Simulation summary

GGA-PBEsol run on tetragonal Zr5RuFe4 (space group P4/mmm), (110) face, 8.9 Å thick film finished: mean distance to the nearest neighbour = 2.627 Å, distance between the film's outermost nuclei = 6.866 Å, shortest distance between two atoms = 2.536 Å
r2SCAN+SOC run on tetragonal Au2Cu2Sn (space group I4mm), point defect Pd_Au (10-fold site), 1/10 substitution finished: substitution energy = -0.32 eV
N12 run on tetragonal Mn6Pt2PdNi (space group P4mm) (remark: doubtful) finished: density of states within about 0.4 eV of the Fermi level = 1.016 states/eV per atom, spin polarisation near the Fermi level = -3.20 %, largest spin moment on one atom = 3.575 μB
PET-OMAD-S (machine-learned potential) run on infinite-layer SrCuO2, point defect Zn_Cu, 1/8 substitution finished: substitution energy = -1.03 eV
r²SCAN run on InGa2AlAs4 (space group P-42m), Mg substituting for In, 1 in 4 (remark: doubtful) finished: substitution energy = 0.19 eV
GGA-PBEsol run on ordered Sn0.5Ge0.5Se, neutral point defect V_Ge (site 1 of 2) in a sheet, 32 atoms/cell finished: height between the outermost atoms = 3.132 Å, mean outward shift of the defect site's first shell of neighbours = 0.137 Å, largest shift of a host atom = 0.320 Å
r²SCAN run on Ga7P6As (space group R3) finished: lattice constant a = 10.25 Å, lattice constant c = 9.494 Å
MACE-MPA-0 (machine-learned potential) run on hexagonal ScAgGa (space group P-62m) finished: shear modulus (Hill average) = 33.15 GPa, Young's modulus (Hill average) = 87.25 GPa, elastic constant C11 = 141.3 GPa, elastic constant C12 = 56.64 GPa, elastic constant C13 = 66.85 GPa, elastic constant C33 = 78.80 GPa
HSE run on rhombohedral Yb3Pd4 (space group R-3) (remark: doubtful: the average over energy may be far from the value at the Fermi level itself, and can even change the other way) finished: density of states within about 0.4 eV of the Fermi level = 0.594 states/eV per atom
GGA-PBEsol run on IrZn2Ge (space group P63/mmc), (0001) surface, 8.2 Å film finished: density of states within about 0.2 eV of the Fermi level = 0.244 states/eV per atom
GGA-PBEsol run on orthorhombic AgPS (space group Pnma), (100) face, 11.8 Å thick film finished: density of states within about 0.2 eV of the Fermi level = 0.070 states/eV per atom
r2SCAN+SOC run on rhombohedral LaYSbBi (space group R3m), point defect Zr_La, Zr doping level: 14.3% finished: density of states within about 0.4 eV of the Fermi level = 0.201 states/eV per atom
r2SCAN+rVV10 run on niggliite (PtSn), point defect Fe_Pt, 1/16 substitution (remark: doubtful) finished: net spin moment of the cell = 2.277 μB
GGA-PBEsol run on Yb2Ni4As3P (space group Amm2) (remark: doubtful: it relaxed to a cell whose proportions differ from the given one's by over 8%) finished: volume = 15.0 Å³/atom
HSE run on rhombohedral Na3Sn2F6Cl (space group R-3c) (remark: doubtful: it includes the strain energy of another functional's geometry) finished: formation energy = -2.45 eV/atom
mBEEF run on monoclinic CdZn2Se3 (space group Cc), (010) face, 12.3 Å thick film finished: ionization potential = 6.13 eV